Calculated properties

Q: What does HSE06 ΔSCF on r2SCAN+rVV10 geometries give for an N atom (bonded to 2 C and Si, and to Ga of the surface; one of 2 alike) of intact adsorbed SiH(NMe2)3 on pristine surface of amorphous InGaZnO4 (surface coverage 0.86 nm⁻²) (remark: not checked against measurements; one small patch, and a learned potential made the glass; at best metastable, as a reacted form is lower; a bond of the surface opens)?
A: The shift in nitrogen 1s binding energy from that of nitrogen bonded to 2 C and Si in tris(dimethylamino)silane vapour is 1.37 eV.